Computed values

HSE06 predicts that monoclinic Nb$_{6}$C$_{5}$ (C2/m, #12) (DFT-r2SCAN optimised structure, c$_{0}$ < a$_{0}$ < b$_{0}$) has an average Fermi velocity of 5.48 ×10⁵ m/s.
HSE06 (relaxed in HSE06) gives vacant O site in amorphous Ga–Zn oxide (Ga:Zn = 2:1) (168-atom supercell, sample 3, E$_{F}$ at the CBM, referenced to ½O$_{2}$) (remark: a learned potential made the glass; not checked against measurements) an E$_{f}$ + E$_{m}$ (lowest formation energy, long-range migration barrier), q = +2 of 4.98 eV.
HSE06 on r2SCAN geometries predicts that an O atom (bonded to 3 In; 2.62 Å from the defect) at interstitial H (charge -1; as H on metal; nearest metals In at 2.0 Å, Ga at 2.1 Å, In at 2.2 Å, Ga at 2.6 Å and Ga at 3.0 Å) in amorphous In-Ga-Zn oxide (In:Ga:Zn = 2:2:1) (remark: such values missed their lab check; a learned potential made the glass; usually not the lowest form at this charge) has a C_Q (e²qQ/h) of ¹⁷O of 5.25 MHz.
r2SCAN predicts that F at the Σ5 (001) twist grain boundary in fcc Rh (ground-state solute position, one solute per 0.72 nm² of boundary) has a minimum F-Rh distance from the solute of 2.07 Å, a Bader charge of the fluorine solute of -0.68 e and a Voronoi volume of the F solute of 14.8 Å3.
TASK predicts that an O vacancy near the interface of HfO$_{2}$ on SiO$_{2}$ on Si(001) (in the a-HfO$_{2}$ film, 4.5 Å past its first interface with SiO$_{2}$ (interface 2 of the stack), site's bonded neighbours: 3 Hf) (remark: one site in one model; one charge is only metastable; the glass itself may hold the carrier; not converged with the cell's size; a lower structure may be missing; the same calculation in HSE06 missed its lab check) has a thermodynamic charge-state transition energy (+2/0) from the top of the silicon valence band of 1.10 eV.
r2SCAN+rVV10 on r2SCAN geometries gives Zn_i in amorphous Al$_{3}$O$_{3}$N (q = 0, average of the lowest-energy sites of the cells) (remark: not checked against measurements; a learned potential made the glass) a solution energy referenced to bulk Zn of 1.98 eV and a solution energy (atomic Zn reference) of 0.30 eV.
r2SCAN+rVV10 predicts that rutile-phase TiO$_{2}$ containing 2 Ga in place of Ti and 1 vacant O site per 8 formula units (lowest-energy arrangement considered, (101) film with in-plane lattice parameters fixed to those of IrO$_{2}$, SG P1, axes as in ideal rutile) (remark: not checked against measurements; for one orientation of the dopants; undoped rutile TiO2 comes out much too soft; includes local shifts around the defects) has an avg. Ti polar shift ∥ a of 0.050 Å, an average polar shift of Ti in the b direction of 0.060 Å, a mean polar off-centring of titanium along the c axis of 0.066 Å and an ionic polarization P$_{ion}$ (nominal charges) of 11.1 μC/cm2.
r2SCAN+rVV10 gives Ta(NMe2)5 adsorbed on θ-TaN(0001), with a full layer of NH in the places of the next N (not dissociated, surface concentration 1.12E14 cm-2) (remark: an idealized termination) an adsorbate charge state from Bader charge analysis (net charge, electron gain negative) of -0.01 e and a ΔΦ$_{ads}$ of -0.24 eV.
r2SCAN gives a Ga atom (bonded to 4 O; 3.54 Å from the defect) at an O vacancy (charge +2; the missing O was bonded to 3 In and 1 Ga; nearest metals Ga at 2.1 Å, In at 2.4 Å, In at 2.6 Å, Ga at 3.2 Å and In at 3.3 Å) in non-crystalline In-Ga oxide of metal composition In:Ga = 2:1 (remark: not checked against measurements; a learned potential made the glass; without the cell's charged background, about 0.2 eV higher per unit of positive charge; with the core hole its sign may differ) an initial-state Ga 1s core-level binding energy shift relative to the Ga average in the defect-free film of 0.41 eV and a defect-induced initial-state shift in the Ga 1s binding energy of the same atom of 0.32 eV.
r2SCAN+rVV10//rev-vdW-DF2 predicts that an adlayer of CO on Co(0001) (0.85 nm² cell) (remark: not checked against measurements; a forced packing, past saturation; its magnetic state may differ from rev-vdW-DF2's) has an adsorption energy per adsorbate averaged over the adlayer, 15.3 per square nanometre, negative if bound of -1.23 eV.
DD-r2SCAN gives platinum substituting for silicon in 4H-SiC (P6$_{3}$mc, #186) (Si(h) site, total magnetization 3 μ_B (q = -1) and 2 μ_B (q = -2)) (remark: such values missed their lab check) a photon energy of vertical emission on electron capture at charge -1, if radiative of 0.40 eV, a vertical photoionization energy for electron emission from charge state -2 of 0.92 eV, a vertical emission energy for radiative capture of a hole by the defect in charge state -2 of 2.58 eV and a vertical excitation energy from the VBM to the defect level, initial charge state -1 of 3.11 eV.
optB88-vdW//rev-vdW-DF2 predicts that the elementary step *HCl → *Cl + *H on the N/Ti-terminated (100) surface of TiN (remark: the same calculation in rev-vdW-DF2 missed its lab check; no saddle, as the path falls straight to the products; a reactant or product has no intact minimum) has an apparent activation energy along the proposed path, relative to the reactant in the gas phase of -0.32 eV.
HSE06 predicts that copper substituting for calcium in CaF$_{2}$ (Fm$\bar{3}$m, #225) (remark: this charge state isn't settled) has a nearest-neighbour Cu–F distance, charge state -3 of 2.65 Å and a Cu off-site displacement, q = -3 of 1.15 Å.
PBE0-D3(BJ) gives the gas-phase reaction ScCl3(OMe2) → ScCl3 + Me2O (remark: not checked against measurements) a ΔH$_{diss}$(298 K) of the bond of 138.6 kJ mol⁻¹ and an entropy of reaction at 298 K and 1 bar of 144 J/(mol K).
LC-ωPBE-D3(BJ)/SMD//B3LYP-D4 gives Si–N bond cleavage by aqueous H$_{2}$F$_{3}$⁻ in the silicon nitride cluster model SiF$_{3}$-N(SiH$_{3}$)$_{2}$ (3 extra explicit H2O, [etchant] = 1 M, associative pathway) (remark: this method missed its lab check; the change with temperature is unreliable; ωB97M-V's Si-N barriers are far below those from measured etch rates) a log10 of the Eyring rate constant per bond (s⁻¹) at 80 °C and 1 M etchant of 5.9.
ωB97M-V//PBE0-D3(BJ) predicts that the gas-phase reaction NiCp(NO) → Ni(NO) + Cp (remark: not checked against measurements; spin-contaminated) has a reaction enthalpy Δ$_{r}$H at T = 298 K of 400.8 kJ mol⁻¹.
CCSD(T)//ωB97X-D3(BJ) predicts that dissociative electron ionisation of an isolated TiF$_{2}$Cl$_{2}$ molecule into TiFCl$_{2}$⁺, atomic fluorine and 2 outgoing electrons (remark: not checked against measurements; some of this molecule's thresholds have a large triples correction) has a thermochemical reaction threshold ΔE(0 K) of 14.66 eV.
rev-vdW-DF2 gives the decomposition of chemisorbed or physisorbed CH$_{3}$NH to surface-bound CH$_{3}$N and H on Al/Rh-terminated RhAl(110) (remark: this method missed its lab check) an activation barrier relative to the adsorbed reactant of 0.84 eV.
LAK on r2SCAN geometries predicts that a Zn atom (bonded to 4 O at 1.93 to 2.01 Å) (the lower in coupling of 2 such) in amorphous indium gallium zinc oxide with an atomic ratio of In:Ga:Zn = 5:1:6 (quenched structure 1, no defects) (remark: such values missed their lab check; a learned potential made the glass) has a C_Q (e²qQ/h) of ⁶⁷Zn of -11.2 MHz.
LAK on r2SCAN geometries gives an O atom (bonded to 4 In; 3.20 Å from the defect) at an O vacancy holding one H (charge +1; as H on metal; the missing O was bonded to 3 In and 1 Ga; nearest metals In at 2.1 Å, In at 2.4 Å, In at 2.5 Å, Ga at 3.2 Å and Ga at 3.4 Å) in non-crystalline In-Ga oxide of metal composition In:Ga = 3:1 (remark: such values missed their lab check; a learned potential made the glass; includes a lasting rearrangement of the glass) a C_Q (e²qQ/h) of ¹⁷O of -2.42 MHz.
r2SCAN gives Mg on Hf's site next to Si on Hf's site in monoclinic HfO2 (P21/c) (charge -2, C1 symmetry, atom: the defect's Si, with 4 O as neighbours) a highest local vibrational mode (LVM) frequency with only this atom allowed to move of 648 cm⁻¹, an Einstein wavenumber along the intermediate principal axis (all other atoms fixed) of 620 cm⁻¹ and a ν̃_E (softest axis, all other atoms fixed) of 519 cm⁻¹.
PBEsol ΔSCF on r2SCAN+rVV10 geometries predicts that a surface Si atom (bonded to 4 O, and to C of the adsorbate; 1.4 Å below the adsorbate-free surface's top heavy atom) beside intact adsorbed 1,3-dimethylimidazol-2-ylidene on amorphous SiO$_{2}$ surface at a coverage of 4.1 OH per nm² (adsorbate coverage of 0.69 per nm²) (remark: its lab check passed, but had no case like this; one small patch, and a learned potential made the glass; the surface is metastable, as it has a lower form; at best metastable, as a reacted form is lower) has a BE(Si 2p3/2) relative to E$_{vac}$ of the surface prior to adsorption (single-line experimental calibration) of 108.21 eV and a Si 2p3/2 core-level shift with respect to the substrate line of -0.38 eV.
HSE06 predicts that a nitrogen–vacancy defect pair (N$_{O}$–V$_{O}$) in α-quartz GeO$_{2}$ (P3$_{1}$21, #152) (at the global minimum of its migration energy profile) (remark: a rival form or path lies close; depends on the cell's size; not checked against measurements) has a lowest principal value of the defect elastic dipole, q = -1, Fermi energy at the valence-band maximum (expansion positive) of -7.0 eV, a middle eigenvalue of the elastic dipole tensor, charge state -1, E$_{F}$ at the valence band maximum (positive for lattice expansion) of -3.0 eV and a P$_{max}$(q = -1, E$_{F}$ = E$_{VBM}$), largest eigenvalue of the elastic dipole tensor (positive = expansion) of 0.2 eV.
rev-vdW-DF2 gives Sn in place of one Ni atom 0.1 Å below the Ni/Si-terminated NiSi(010) surface (axes b < a < c, Sn relaxes off the site) (remark: this method missed its lab check on pure metals; metastable, as a structure with a displaced host atom lies lower) a substitution energy (Sn taken from solid α-Sn, Ni returned to ferromagnetic solid Ni) of 0.26 eV and an impurity segregation energy, E(this site) − E(same site type 5.0 Å deep) of -3.72 eV.
r2SCAN-D4//PBE0-D3(BJ) gives the gas-phase reaction PH2(CF3) → PH + CHF3 (remark: not checked against measurements) a reaction enthalpy ΔH$_{r}$ at T = 298 K of 178.6 kJ mol⁻¹.
r2SCAN gives the polar Pca2₁ phase of HfO$_{2}$ with 6.25 cat.% Ti (Hf$_{30}$Ti$_{2}$O$_{64}$ SQS (one configuration), (111) film, in-plane strain 0% biaxial, single domain, long axis labelled 1, polarization axis labelled 3 with its sense taken from the fluorite parent) (remark: not checked against measurements) an e$_{33}$ of -1.64 C m⁻², an e$_{31}$ of -2.78 C m⁻², an e$_{32}$ of -1.93 C m⁻², an e$_{15}$ of -0.51 C m⁻² and an e$_{24}$ of 0.58 C m⁻².
HSE06 predicts that (Mg, Ge)-codoped w-GaN with Mg on 8.33% and Ge on 8.33% of cation sites (relaxed lattice parameters and positions (zero stress), one Ga$_{40}$Mg$_{4}$Ge$_{4}$N$_{48}$ SQS, no configurational averaging) (remark: this method missed its lab check) has a computed E$_{g}$ (counting any defect levels) of 2.9 eV.
HSE06-D3(BJ)//r2SCAN+rVV10 gives the reaction O-H* + PCl3 → O-PCl2* + HCl on amorphous Si2N2O with 1.7 NH2, 3.4 OH and 3.4 NH per nm² (1.18 nm² cell) (remark: r2SCAN+rVV10 missed its lab check on barriers; its edge-sharing tetrahedra may be unusually reactive; one patch of a glass that a learned potential made; the slab has a lower form) a ΔE‡ (from the adsorbed state) of 1.07 eV and a TS energy relative to separated reactants of 0.43 eV.
harmonic transition-state theory on RPBE//rev-vdW-DF2 predicts that C6* chain scission to CCCC* and C2* on Mo(110) (chain-C6: a chain of bare carbon atoms) has a log10 of the forward rate coefficient in s⁻¹ at 200 °C of 6.9, a log10 of the forward rate coefficient in s⁻¹ at 300 °C of 8.1, a log10 of the forward rate coefficient in s⁻¹ at 400 °C of 8.9 and a log10 of the reverse rate constant in s⁻¹ at 300 °C, per site at unit coverages of -0.3.
r2SCAN+rVV10 gives Mn3 cluster on W(110) (best structure from the search, no reaction with the substrate) (remark: this method missed its lab check; its magnetic state differs between methods) an energy gain per atom on clustering of isolated adatoms (positive if clustering is favourable) of 0.15 eV, a dissociation energy for loss of one atom as an isolated adatom of 0.29 eV and a per-atom atomisation energy of the adsorbed cluster into gas-phase atoms, leaving the clean slab of 3.66 eV.
RPBE-D3//r2SCAN+rVV10 predicts that BF$_{3}$ adsorbed on Si(111)-(1×1)-H with monolayer H termination of the top Si atoms (not dissociated, surface concentration 0.87E14 cm-2) (remark: not checked against measurements) has an adsorption energy E$_{ads}$ (negative = exothermic) of -0.12 eV.
r2SCAN gives titanium-doped Hf$_{0.5}$Zr$_{0.5}$O$_{2}$, monoclinic P21/c polymorph, 9.38% cation-site doping (relaxed lattice parameters and positions (zero stress), one Zr$_{15}$Hf$_{14}$Ti$_{3}$O$_{64}$ SQS, no configurational averaging) (remark: not checked against measurements) an average ion-clamped dielectric constant ε$_{∞}$ of 4.87.